Computed values

Crystal	Symmetry	Method	Magnetic moment [μB per atom]
orthorhombic B₂LaPtRh₂	Cmmm	r²SCAN	0.00
rhombohedral AlBe₄SbTe₄	R3m	r2SCAN+rVV10	0.00
tetragonal BaHf₂K₃O₁₂W₂	P-4m2	r2SCAN+rVV10	0.00
orthorhombic O₁₆Sn₇Ti	Cmmm	r²SCAN	0.00
orthorhombic CsGe₂Si₄Te₆Ti₆	Fmmm	r²SCAN	0.00
cubic BiF₆InRb	F-43m	r²SCAN	0.00
Ca7Ti3Ta5N15	P2/m	r²SCAN	0.00
Bi2MnTiO6	P21	r2SCAN+U	0.00